Simulation summary

At the r²SCAN level, tetragonal Ga1 La2 Ni4 Sn3 [P-4m2] shows a mean Bader effective charge Q$_{B}$ of La of 1.54 e, a mean Bader effective charge Q$_{B}$ of Ni of -0.59 e, a mean Bader effective charge Q$_{B}$ of Ga of -0.09 e and a mean Bader effective charge Q$_{B}$ of Sn of -0.20 e.
At the r²SCAN level, cubic Co1 Fe1 Sn1 Zr1 [F-43m] shows a mean Bader effective charge Q$_{B}$ of Zr of 1.35 e, a mean Bader effective charge Q$_{B}$ of Fe of -0.51 e, a mean Bader effective charge Q$_{B}$ of Co of -0.59 e and a mean Bader effective charge Q$_{B}$ of Sn of -0.26 e.
According to r²SCAN, Mn5FeCo4 [P4/mmm] has a mean Bader effective charge Q$_{B}$ of Mn of 0.43 e, a mean Bader effective charge Q$_{B}$ of Fe of -0.22 e and a mean Bader effective charge Q$_{B}$ of Co of -0.49 e.
At the r²SCAN level, tetragonal Bi2 Ca1 O1 Ti2 [P4/mmm] shows a mean Bader effective charge Q$_{B}$ of Ca of 1.43 e, a mean Bader effective charge Q$_{B}$ of Ti of 1.35 e, a mean Bader effective charge Q$_{B}$ of Bi of -1.36 e and a mean Bader effective charge Q$_{B}$ of O of -1.41 e.
According to r²SCAN, Sr2In2Al [C2/m] has a mean Bader effective charge Q$_{B}$ of Sr of 1.31 e, a mean Bader effective charge Q$_{B}$ of In of -1.24 e and a mean Bader effective charge Q$_{B}$ of Al of -0.15 e.
According to r²SCAN+rVV10, rhombohedral K3 Li1 Pa3 Se8 [R-3m] has a mean Bader effective charge Q$_{B}$ of K of 0.81 e, a mean Bader effective charge Q$_{B}$ of Li of 0.91 e, a mean Bader effective charge Q$_{B}$ of Pa of 2.10 e and a mean Bader effective charge Q$_{B}$ of Se of -1.21 e.
According to r²SCAN, CuCrTiS4 [Pnma] has a mean Bader effective charge Q$_{B}$ of Cu of 0.57 e, a mean Bader effective charge Q$_{B}$ of Cr of 1.41 e, a mean Bader effective charge Q$_{B}$ of Ti of 1.83 e and a mean Bader effective charge Q$_{B}$ of S of -0.95 e.
According to r²SCAN, monoclinic Au4 Pd1 Zn1 [C2/m] has a mean Bader effective charge Q$_{B}$ of Pd of -0.01 e, a mean Bader effective charge Q$_{B}$ of Au of -0.18 e and a mean Bader effective charge Q$_{B}$ of Zn of 0.71 e.
According to r²SCAN+rVV10, triclinic C$_{16}$H$_{16}$BeN$_{2}$O$_{3}$ [P-1] has a mean Bader effective charge Q$_{B}$ of N of -1.43 e, a mean Bader effective charge Q$_{B}$ of H of 0.13 e, a mean Bader effective charge Q$_{B}$ of Be of 1.74 e, a mean Bader effective charge Q$_{B}$ of C of 0.19 e and a mean Bader effective charge Q$_{B}$ of O of -1.33 e.
According to r²SCAN, double perovskite Sr$_{2}$DyRuO$_{6}$ has a mean Bader effective charge Q$_{B}$ of Sr of 1.62 e, a mean Bader effective charge Q$_{B}$ of Dy of 2.14 e, a mean Bader effective charge Q$_{B}$ of Ru of 2.15 e and a mean Bader effective charge Q$_{B}$ of O of -1.26 e.
At the r²SCAN level, cubic Au4 Bi1 Sb1 [F-43m] shows a mean Bader effective charge Q$_{B}$ of Au of -0.25 e, a mean Bader effective charge Q$_{B}$ of Bi of 0.65 e and a mean Bader effective charge Q$_{B}$ of Sb of 0.33 e.
At the r²SCAN+rVV10 level, orthorhombic Ag2 Cd1 Ge1 Se2 Te2 [Fmm2] shows a mean Bader effective charge Q$_{B}$ of Ag of 0.23 e, a mean Bader effective charge Q$_{B}$ of Cd of 0.71 e, a mean Bader effective charge Q$_{B}$ of Ge of 0.75 e, a mean Bader effective charge Q$_{B}$ of Te of -0.33 e and a mean Bader effective charge Q$_{B}$ of Se of -0.62 e.
At the r²SCAN+rVV10 level, K2TeCl5 [Cmcm] shows a mean Bader effective charge Q$_{B}$ of K of 0.87 e, a mean Bader effective charge Q$_{B}$ of Te of 1.39 e and a mean Bader effective charge Q$_{B}$ of Cl of -0.63 e.
At the r²SCAN level, Pd5Zn2In [I4/mmm] shows a mean Bader effective charge Q$_{B}$ of Pd of -0.36 e, a mean Bader effective charge Q$_{B}$ of Zn of 0.49 e and a mean Bader effective charge Q$_{B}$ of In of 0.81 e.
According to r²SCAN+rVV10, monoclinic Au2 Ba1 Sb2 [P2$_{1}$/m] has a mean Bader effective charge Q$_{B}$ of Ba of 1.34 e, a mean Bader effective charge Q$_{B}$ of Au of -0.72 e and a mean Bader effective charge Q$_{B}$ of Sb of 0.05 e.
At the r²SCAN level, cubic Al1 Sn1 Ta6 [Pm-3] shows a mean Bader effective charge Q$_{B}$ of Ta of 0.13 e, a mean Bader effective charge Q$_{B}$ of Al of 0.22 e and a mean Bader effective charge Q$_{B}$ of Sn of -0.99 e.